Computed values

Q: What does r²SCAN+rVV10 give for HBr adsorbed on hydroxylated monoclinic HfO2(-111), with 2.3 terminal OH, 2.3 bridging OH and 2.3 H2O per nm² (coverage 0.76 per nm², intact) (remark: at best metastable, as a reacted form is lower in r2SCAN+rVV10)?
A: The shortest bond from adsorbate Br to surface Hf is 3.10 Å and the largest change in Br-H bond length on adsorption is 0.008 Å.

Task: estimate the rev-vdW-DF2 result for Si-terminated HfSi(210) (lattice constants b < c < a) with adsorbed SiHBr3 (remark: some starts fell apart, so it may be short-lived).
Answer: shortest bond from adsorbate Br to surface Hf 2.71 Å, shortest bond from adsorbate Si to surface Hf 2.62 Å, shortest bond from adsorbate H to surface Hf 1.96 Å, longest Br-Si bond length within the adsorbate 2.55 Å and Si-H bond length within the adsorbate 1.69 Å